Within r2SCAN+rVV10, the band of the antisymmetric C-H stretch of CH3 bonded to Si (6 modes per cell) at the reacting site before the step O-SiMe3* + AlCl3 → O-AlCl2* + SiMe3Cl (earlier: SiMe3(NMe2) binds at O-H and loses NMe2 as HNMe2) on α-cristobalite SiO₂(101) surface with 4.9 single silanol groups per nm² (1.6 nm² surface cell) (remark: such values missed their lab check in r2SCAN+rVV10) is found to have a harmonic wavenumber (intensity-weighted mean) of 3094 cm-1, an anharmonic wavenumber (Morse estimate) of 2968 cm-1 and a harmonic wavenumber with D in place of H of 2288 cm-1.